DFT results

## interstitial Bi in amorphous Zr<sub>41</sub>Si<sub>11</sub>N<sub>48</sub>, geometry-optimized from the largest cavities, site average
DFT-r2SCAN results
remark: a learned potential made the glass
q<sub>Bader</sub>(Bi) at the lowest-barrier saddle point: -0.67 e
volume assigned to bismuth by Bader partitioning at the transition state of the lowest-activation-energy hop: 31.0 Å3
local moment on the Bi atom at the top of the lowest migration barrier: 0 Bohr magnetons
d<sub>min</sub>(Bi–X), X = any atom, at the lowest-energy-barrier saddle point: 2.66 Å